When NaLiZnO2(100) (space group C2/m, No. 12) (10.5 Å film) is calculated with r2SCAN, the VBM depth below vacuum is 4.1 eV. We ran PBEsol on the (11-20) surface of Ta2MoCrN4 (space group P-6m2) (5.7 Å film) (remark: doubtful: the result may have an error that comes from the set-up or the analysis) and found that its highest spin magnetic moment among all atomic sites is 2.230 μB. We ran r2SCAN on CsHgBiF6(11-20) (space group P312, No. 149) (9.4 Å film) and found that its electron affinity (EA) is 3.3 eV. When a neutral missing Gd atom (v_Gd) in Ruddlesden-Popper SrGd2Al2O7 (48-atom cell) is calculated with PBEsol, the mean radial shift ⟨Δr⟩ of the defect's first neighbours (negative if inward) is 0.148 Å and the largest host-atom relaxation distance is 0.275 Å. We ran DD-r²SCANH on a neutral missing Al atom (v_Al) in Sr2AlNbO6 (strontium aluminum niobate) (space group I4/m, No. 87) (40-atom cell) (remark: doubtful) and found that its total magnetic moment per cell is 1 μB. We ran PET-MAD-S 1.6 (machine-learned potential) on In-site Sn (Sn_In) in La6In2NO (space group Fm-3m, No. 225) (1 in 8) and found that its energy of substitution is -0.4 eV. When SrIrBN(100) (space group P4/nmm, No. 129) (5.6 Å film) is calculated with HSE12 (remark: doubtful: it includes the strain energy of another functional's geometry), the γ_surf is 1.6 J/m2. We ran r²SCAN+D3(BJ)+SOC on Au5In(110) (space group P2/m, No. 10) (5.7 Å film) (remark: doubtful: the cells may differ in a second way, such as a distortion that only some of them made, so their differences needn't come from the stated change) and found that its electron work function is 4.9 eV. We ran SevenNet-0 (machine-learned potential) on TiAg2F8 (space group P-3m1, No. 164) and found that its volume per atom is 15 Å³ per atom. We ran PBEsol on MgCdIr2Rh2Al2 (space group P-4m2) and found that its volume per atom is 14 Å³ per atom. When Li4SrBi2(10-10) (space group R-3m, No. 166) (6.9 Å film) is calculated with r2SCAN (remark: doubtful), the electron work function is 3.0 eV. When YScPd2(110) (space group P4/mmm, No. 123) (9.5 Å film) is calculated with MS-PBEl (remark: doubtful), the near-Fermi-level density of states (DOS, window half-width ≈ 0.2 eV) is 0.638 states/eV per atom. When Ag (silver) (space group Im-3m, No. 229) is calculated with MN12-L, the near-Fermi-level density of states (DOS, window half-width ≈ 0.4 eV) is 0.297 states/eV per atom. When Ba2NbSnO6 (space group Fm-3m, No. 225) is calculated with SevenNet-0 (machine-learned potential), the G_H is 65.43 GPa, the aggregate Young's modulus Y (VRH) is 149.8 GPa, the maximum zone-centre vibrational frequency of the computational cell is 408.1 1/cm, the Poisson's ratio ν_H in the Hill approximation is 0.145, the longitudinal sound velocity v_l (polycrystalline) is 4.941 km/s and the isotropic aggregate V_S is 3.184 km/s. When a neutral Ga-on-Al antisite defect (Ga_Al) in chalcopyrite GaAlAs2 (40-atom cell, from the pure elements) is calculated with PET-OMat-S+D3(BJ) (machine-learned potential), the defect formation energy is 0.2 eV. When MgZnGa4O8 (space group C2/m, No. 12) is calculated with M05, the calculated width of the largest electronic gap close to E_F is 4.604 eV and the calculated occupied-unoccupied gap is 4.604 eV. When Zn0.5Mg0.5Ga2O4 (alloy, spinel, Fd-3m) is measured, the band gap is 4.75 eV (single crystal).